Crystal & Space group & Functional & Result \\
\hline
FeNiSi2 & R3 & DFT (PBE) & crystallographic density D$_x$ 6.36 g/cm³; energy relative to competing phases 2 meV per atom; atomisation energy per atom 5.23 eV per atom; electronic DOS g(E$_F$) 0.22 per eV per atom \\
Na2SnP4O12 & P4/n & r2SCAN meta-GGA & crystallographic density D$_x$ 3.30 g/cm³; energy relative to competing phases 21 meV per atom; atomisation energy per atom 5.05 eV per atom \\